First-principles data

r2SCAN run on amorphous InGaZnO4 (cooled at 270 K/ps), In atom (bonded to 6 O at 2.05 to 2.50 Å), defect-free, quenched sample 7 (remark: such values missed their lab check, which had only other elements; a learned potential made the glass) finished: ¹¹⁵In NMR quadrupolar coupling parameter C_Q = 364 MHz, η_Q = 0.68
HSE06 on r2SCAN geometries run on a-InGaO (In:Ga = 3:1), In atom (bonded to 6 O; 3.71 Å from the defect) at an O vacancy holding one H (charge +1; as H on metal; the missing O was bonded to 3 In and 1 Ga; nearest metals In at 2.0 Å, In at 2.2 Å, In at 2.3 Å, Ga at 2.9 Å and In at 3.7 Å) (remark: such values missed their lab check, which had only other elements; a learned potential made the glass) finished: ¹¹⁵In NMR quadrupolar coupling parameter C_Q = 103 MHz
r2SCAN run on amorphous InGaZnO_x (In/Ga/Zn molar ratio 3/1/2), In atom (bonded to 5 O; to 6 O without the defect; 2.19 Å from the defect) at an O vacancy (charge +2; the missing O was bonded to 2 In and 2 Zn; nearest metals Zn at 1.9 Å, In at 2.2 Å, In at 2.3 Å, Zn at 2.5 Å and In at 3.6 Å) (remark: such values missed their lab check, which had only other elements; a learned potential made the glass; the sign means little, as η is near 1) finished: ¹¹⁵In NMR quadrupolar coupling parameter C_Q = -315 MHz, η_Q = 0.90
LAK on r2SCAN geometries run on amorphous InGaZnO_x (In/Ga/Zn molar ratio 4/1/1), In atom (bonded to 5 O; to 6 O without the defect; 2.89 Å from the defect) at interstitial H (charge -1; as H on metal; nearest metals In at 1.8 Å, In at 2.5 Å, In at 2.9 Å, Zn at 3.3 Å and Zn at 3.5 Å) (remark: such values missed their lab check, which had only other elements; a learned potential made the glass; usually not the lowest form at this charge; includes a lasting rearrangement of the glass) finished: ¹¹⁵In NMR quadrupolar coupling parameter C_Q = 361 MHz
HSE06 on r2SCAN geometries run on amorphous In₂O₃, In atom (bonded to 6 O at 2.06 to 2.32 Å), melt-quench model no. 3, without defects (remark: such values missed their lab check, which had only other elements; a learned potential made the glass) finished: ¹¹⁵In NMR quadrupolar coupling parameter C_Q = -291 MHz
HSE06 on r2SCAN geometries run on amorphous InGaZnO_x (In/Ga/Zn molar ratio 10/1/1), In atom (neighbours O at 2.13, 2.19, 2.20, 2.23 and 2.26 Å; H at 1.92 Å; nearest metal In at 3.22 Å; 1.92 Å from the defect) at an O vacancy holding one H (charge +1; as H on metal; the missing O was bonded to 2 In, 1 Ga and 1 Zn; nearest metals In at 2.1 Å, Zn at 2.2 Å, In at 2.2 Å, Ga at 2.4 Å and In at 3.6 Å) (remark: such values missed their lab check, which had only other elements; a learned potential made the glass) finished: ¹¹⁵In NMR quadrupolar coupling parameter C_Q = 134 MHz, η_Q = 0.67
r2SCAN run on amorphous InGaZnO_x (In/Ga/Zn molar ratio 4/2/3), In atom (bonded to 5 O and 1 H; to 5 O without the defect; 1.98 Å from the defect) at an O vacancy holding one H (charge -1; as H on metal; the missing O was bonded to 2 In and 1 Zn; nearest metals In at 1.7 Å, In at 2.1 Å, Zn at 2.1 Å, In at 3.4 Å and In at 3.5 Å) (remark: such values missed their lab check, which had only other elements; a learned potential made the glass; metals trap two of the electrons, and in HSE06 such forms are almost never as stable as charge +1) finished: ¹¹⁵In NMR quadrupolar coupling parameter C_Q = -141 MHz, η_Q = 0.75
r2SCAN run on amorphous InGaZnO_x (In/Ga/Zn molar ratio 2/1/1), In atom (bonded to 6 O at 2.04 to 2.58 Å), melt-quench model no. 5, without defects (remark: such values missed their lab check, which had only other elements; a learned potential made the glass) finished: ¹¹⁵In NMR quadrupolar coupling parameter C_Q = -201 MHz, η_Q = 0.54
r2SCAN run on amorphous InGaZnO_x (In/Ga/Zn molar ratio 1/1/4), In atom (bonded to 6 O; 3.21 Å from the defect) at interstitial H (charge +1; as a hydroxyl; nearest metals In at 2.5 Å, Zn at 2.5 Å, Zn at 2.5 Å, Zn at 2.7 Å and In at 2.8 Å) (remark: such values missed their lab check, which had only other elements; a learned potential made the glass; includes a lasting rearrangement of the glass) finished: ¹¹⁵In NMR quadrupolar coupling parameter C_Q = 149 MHz, η_Q = 0.82
r2SCAN with semicore states run on amorphous InGaZnO_x (In/Ga/Zn molar ratio 2/2/1), In atom (bonded to 6 O at 2.05 to 2.46 Å), melt-quench model no. 2, without defects (remark: such values missed their lab check, which had only other elements; a learned potential made the glass) finished: ¹¹⁵In NMR quadrupolar coupling parameter C_Q = 327 MHz
r2SCAN with semicore states run on a-InZnO (In:Zn = 2:1), In atom (bonded to 6 O at 2.10 to 2.30 Å), melt-quench model no. 2, without defects (remark: such values missed their lab check, which had only other elements; a learned potential made the glass) finished: ¹¹⁵In NMR quadrupolar coupling parameter C_Q = -189 MHz
LAK on r2SCAN geometries run on a-InGaO (In:Ga = 1:1), In atom (bonded to 6 O; 2.86 Å from the defect) at interstitial H (charge -1; as H on metal; nearest metals Ga at 1.7 Å, Ga at 2.2 Å, In at 2.3 Å, In at 2.9 Å and Ga at 3.1 Å) (remark: such values missed their lab check, which had only other elements; a learned potential made the glass; usually not the lowest form at this charge; includes a lasting rearrangement of the glass) finished: ¹¹⁵In NMR quadrupolar coupling parameter C_Q = 257 MHz
r2SCAN run on amorphous In-Zn oxide (In:Zn = 1:1), In atom (bonded to 5 O at 2.03 to 2.21 Å), defect-free, quenched sample 2 (remark: such values missed their lab check, which had only other elements; a learned potential made the glass; the sign means little, as η is near 1) finished: ¹¹⁵In NMR quadrupolar coupling parameter C_Q = 199 MHz, η_Q = 0.98
HSE06 on r2SCAN geometries run on amorphous InGaZnO_x (In/Ga/Zn molar ratio 1/4/1), In atom (bonded to 6 O; 2.70 Å from the defect) at interstitial H (charge -1; as a hydroxyl; nearest metals Ga at 2.6 Å, In at 2.7 Å, In at 2.8 Å, In at 2.9 Å and Zn at 2.9 Å) (remark: such values missed their lab check, which had only other elements; a learned potential made the glass; metals trap two of the electrons, and in HSE06 such forms are almost never as stable as charge +1; includes a lasting rearrangement of the glass) finished: ¹¹⁵In NMR quadrupolar coupling parameter C_Q = -183 MHz
r2SCAN run on a-InZnO (In:Zn = 5:1), In atom (bonded to 6 O at 2.15 to 2.25 Å), melt-quench model no. 1, without defects (remark: such values missed their lab check, which had only other elements; a learned potential made the glass; the sign means little, as η is near 1) finished: ¹¹⁵In NMR quadrupolar coupling parameter C_Q = 89 MHz, η_Q = 0.91
LAK on r2SCAN geometries run on amorphous InGaZnO_x (In/Ga/Zn molar ratio 3/1/1), In atom (bonded to 5 O and 1 H; to 5 O without the defect; 1.79 Å from the defect) at interstitial H (charge -1; as H on metal; nearest metals Ga at 1.7 Å, In at 1.8 Å, Zn at 2.7 Å, In at 3.2 Å and In at 3.3 Å) (remark: such values missed their lab check, which had only other elements; a learned potential made the glass; usually not the lowest form at this charge) finished: ¹¹⁵In NMR quadrupolar coupling parameter C_Q = -267 MHz
LAK on r2SCAN geometries run on a-InZnO (In:Zn = 1:3), In atom (with a share of the trapped electrons; neighbours O at 2.20, 2.28, 2.29 and 2.31 Å; nearest metal Zn at 2.73 Å; 1.7 Å from the defect) at an O vacancy holding one H (charge -1; as H on metal; the missing O was bonded to 3 In and 1 Zn; nearest metals In at 1.7 Å, Zn at 2.0 Å, Zn at 2.2 Å, Zn at 2.7 Å and Zn at 3.0 Å) (remark: such values missed their lab check, which had only other elements; a learned potential made the glass; it may ionize in a larger cell; metals trap two of the electrons, and in HSE06 such forms are almost never as stable as charge +1) finished: ¹¹⁵In NMR quadrupolar coupling parameter C_Q = -218 MHz, η_Q = 0.47
r2SCAN run on amorphous In-Ga oxide (In:Ga = 2:1), In atom (bonded to 6 O at 2.08 to 2.50 Å), defect-free, quenched sample 2 (remark: such values missed their lab check, which had only other elements; a learned potential made the glass) finished: ¹¹⁵In NMR quadrupolar coupling parameter C_Q = 237 MHz, η_Q = 0.76
LAK on r2SCAN geometries run on amorphous InGaZnO_x (In/Ga/Zn molar ratio 2/1/2), In atom (bonded to 6 O; 2.62 Å from the defect) at an O vacancy holding one H (charge +1; as H on metal; the missing O was bonded to 2 In and 2 Zn; nearest metals Zn at 1.8 Å, Zn at 1.9 Å, In at 2.2 Å, In at 2.6 Å and Ga at 3.4 Å) (remark: such values missed their lab check, which had only other elements; a learned potential made the glass) finished: ¹¹⁵In NMR quadrupolar coupling parameter C_Q = 216 MHz
HSE06 on r2SCAN geometries run on amorphous InGaZnO_x (In/Ga/Zn molar ratio 1/3/2), In atom (bonded to 5 O at 2.08 to 2.20 Å), melt-quench model no. 5, without defects (remark: such values missed their lab check, which had only other elements; a learned potential made the glass) finished: ¹¹⁵In NMR quadrupolar coupling parameter C_Q = -131 MHz
LAK on r2SCAN geometries run on amorphous In-Ga-Zn oxide (In:Ga:Zn = 5:1:3), In atom (neighbours O at 2.04, 2.12, 2.23 and 2.28 Å; H at 1.86 Å; nearest metal Zn at 3.09 Å; 1.86 Å from the defect) at an O vacancy holding two H (charge 0; as two H on metals; the missing O was bonded to 3 In and 1 Zn; nearest metals In at 1.9 Å, In at 2.5 Å, In at 2.5 Å, Zn at 2.6 Å and In at 3.6 Å) (remark: such values missed their lab check, which had only other elements; a learned potential made the glass) finished: ¹¹⁵In NMR quadrupolar coupling parameter C_Q = -246 MHz, η_Q = 0.35